Relaxed structures from a DFT study of the reaction N2H4* → NH2NH* + H* on Mo(321) precovered with 9.0 CO per nm²

They can include metastable forms and reference structures, such as a clean host or a free molecule. Learned potentials proposed many of the starting structures, and made any amorphous part.

A slab (C10Mo66O10), relaxed in rev-vdW-DF2 with the first 30 atoms held:
86
Lattice="9.9571 0 0 -1.9914 11.1768 0 0 0 25" pbc="T T F"
Mo 0 0 6
Mo 7.966 1.863 6
Mo 5.974 3.726 6
Mo 3.983 5.588 6
Mo 1.991 7.451 6
Mo 0 9.314 6
Mo 2.987 0.532 6.841
Mo 0.996 2.395 6.841
Mo 8.961 4.258 6.841
Mo 6.97 6.121 6.841
Mo 4.978 7.983 6.841
Mo 2.987 9.846 6.841
Mo 5.974 1.065 7.683
Mo 3.983 2.927 7.683
Mo 1.991 4.79 7.683
Mo 0 6.653 7.683
Mo 7.966 8.516 7.683
Mo 5.974 10.379 7.683
Mo 8.961 1.597 8.525
Mo 6.97 3.46 8.525
Mo 4.978 5.322 8.525
Mo 2.987 7.185 8.525
Mo 0.996 9.048 8.525
Mo -0.996 10.911 8.525
Mo 3.983 0.266 9.366
Mo 1.991 2.129 9.366
Mo 0 3.992 9.366
Mo 7.966 5.854 9.366
Mo 5.974 7.717 9.366
Mo 3.983 9.58 9.366
Mo 0.974 6.389 10.135
Mo 6.979 0.784 10.21
Mo 4.986 2.673 10.209
Mo 2.995 4.513 10.18
Mo -1.001 8.244 10.179
Mo 6.984 10.082 10.193
Mo 5.994 5.052 11.046
Mo 4 6.917 11.014
Mo 0.058 1.306 11.064
Mo 8.015 3.199 11.092
Mo 2.022 8.809 11.06
Mo 0.048 10.656 11.065
Mo 5.018 0.002 11.911
Mo 3.064 1.85 11.932
Mo 1.039 3.675 11.862
Mo -0.989 5.583 11.903
Mo 4.963 9.258 11.928
Mo 6.977 7.407 11.957
Mo 8.06 0.443 12.646
Mo 1.931 6.112 12.554
Mo 6.066 2.351 12.748
Mo 0.075 7.986 12.677
Mo 7.996 9.762 12.716
Mo 4.03 4.271 12.754
Mo 4.68 6.646 13.516
Mo 8.88 2.912 13.564
Mo 2.963 8.516 13.584
Mo 0.958 1.015 13.668
Mo 1.112 10.408 13.725
Mo 6.924 4.982 13.76
Mo 1.978 3.599 14.238
Mo 0.011 5.367 14.235
C 7.341 1.65 14.38
Mo 6.138 9.101 14.399
Mo 4.121 10.944 14.386
Mo 3.935 1.958 14.508
C 5.398 3.69 14.47
C 2.707 5.57 14.489
Mo 8.478 7.327 14.56
C 7.693 10.795 14.641
C 6.408 6.914 14.663
C 0.28 8.811 14.703
O 3.249 6.601 15.129
C 0.658 1.985 15.409
C 3.144 0.142 15.474
C 7.918 4.557 15.474
O 6.997 1.243 15.568
O 4.986 3.316 15.63
O 7.123 10.512 15.713
O 6.699 7.583 15.81
O -0.233 8.453 15.804
C 3.846 9.641 15.927
O 3.327 0.812 16.462
O 0.555 2.331 16.532
O 8.332 4.405 16.568
O 3.713 9.001 16.889
